Simulation summary

With HISS, we obtain for a Ga vacancy near the interface of amorphous Al2O3 on amorphous InGaZnO4 (depth in a-InGaZnO4 = 2.2 Å, relative to interface 1) (remark: one site in one model; a metastable level in HSE06; an unsure charge correction; the same calculation in HSE06 missed its lab check) an E(-2/-3) − EV, with EV of amorphous InGaZnO4 of 1.93 eV.
With HISS, we obtain for nitrogen substituting for oxygen near the interface of amorphous SiO2 on amorphous InGaZnO4 (depth in a-InGaZnO4 = 6.5 Å, relative to interface 1) (remark: one site in one model; includes a wider rearrangement of the stack; a lower state of another sort isn't counted; an unsure charge correction; the same calculation in HSE06 missed its lab check) an E(+5/+4) − EV, with EV of amorphous InGaZnO4 of 1.77 eV.
With HISS, we obtain for interstitial-type O defect near the boundary of non-crystalline HfO2 on non-crystalline InGaZnO4 (1.1 Å into amorphous InGaZnO4 from interface 1, bonded to 1 Hf + 1 O + 1 Zn at charge +2 and to 2 In + 1 Zn at charge -2) (remark: one site in one model; a metastable level in HSE06; includes a wider rearrangement of the stack; the defect moves or rebonds away from this site; not converged with the cell's size; the same calculation in HSE06 missed its lab check) an E(+2/+1) − EV, with EV of amorphous InGaZnO4 of 1.93 eV, an E(+2/0) − EV, with EV of amorphous InGaZnO4 of 1.78 eV and an E(0/-1) − EV, with EV of amorphous InGaZnO4 of 1.30 eV.